Task: estimate the r2SCAN+SOC result for Y5Ti3N8 (space group R-3m) (uniaxial [1-100] strain of -1.6%).
Answer: electronic DOS in a window of about ±0.4 eV centered on the Fermi energy 0.271 states/eV per atom

Q: What does PBEsol give for Cr3NiN (space group P-4m2)?
A: The electronic DOS in a window of about ±0.4 eV centered on the Fermi energy is 1.238 states/eV per atom, the Voigt–Reuss–Hill shear modulus is 110.9 GPa, the Hill-averaged Young's modulus is 294.5 GPa, the single-crystal elastic constant C11 is 551.2 GPa, the single-crystal elastic constant C12 is 149.9 GPa and the single-crystal elastic constant C13 is 164.2 GPa.